Simulation summary

ZrCp(NMe2)3 adsorbed on Mo(110), with half a layer of O in threefold hollows (2×1), non-dissociative adsorption, θ = 0.89 nm⁻² by vdW-DF2 (remark: at best metastable, as a reacted form is lower in r2SCAN+rVV10) → shortest bond from adsorbate Zr to surface O 2.24 Å
the gas-phase reaction Nb(NEt2)5 → NbH(NEt2)4 + EtN=CHMe by r2SCAN-D4//PBE0-D3(BJ) (remark: not checked against measurements) → reaction enthalpy at 298 K 114.2 kJ/mol
CoSi2 in Fm-3m, randomly placed Co vacancies, 2.9 per 100 lattice sites, or 9% of the Co sites by PBEsol → typical distance from Co to the nearest Co 3.69 Å, typical distance from Co to the nearest Si 2.27 Å, typical distance from Si to the nearest Si 2.61 Å
the gas-phase reaction Si(NMe2)4 → Si(NMe2)3 + NMe2 by a collision-limit estimate on CCSD(T)//PBE0-D3(BJ) (remark: not checked against measurements) → log10 of an upper bound on the high-pressure rate constant in s⁻¹ (200 °C) -24.5, log10 of an upper bound on the high-pressure rate constant in s⁻¹ (300 °C) -16.5, log10 of an upper bound on the high-pressure rate constant in s⁻¹ (400 °C) -10.9
gas-phase silylation Nb((CH3)3CN)(N(CH3)2)3 + SiH4 → Nb((CH3)3CN)(N(CH3)2)2(SiH3) + HN(CH3)2 by ωB97M-V//ωB97X-D3(BJ) (remark: not checked against measurements) → activation enthalpy at 298 K (from separated reactants, singlet path) 116.7 kJ/mol
the gas-phase ion-pair formation e⁻ + AlClBr2 → AlClBr⁺ + Br⁻ + e⁻ by CCSD(T)//ωB97X-D3(BJ) (remark: not checked against measurements) → thermochemical threshold energy at 0 K 8.64 eV
interstitial Zr inside the layer in free-standing monolayer 1T-ZrS2 by dielectric-dependent range-separated hybrid r2SCAN (remark: a further charge may be stable) → most stable charge with Fermi level in mid gap 2 e, highest stable charge 2 e, lowest stable charge 0.00 e
O vacancy in amorphous In–Ga–Zn–O with a cation ratio In:Ga:Zn of 3:1:2, N = 168 atoms, sample 7, EF − E_CBM = 0, with respect to ½O2 by HSE06 (remark: a learned potential made the glass; not checked against measurements) → formation energy at the most stable site (charge +2) 1.36 eV, formation energy at the most stable site (charge 0) 2.68 eV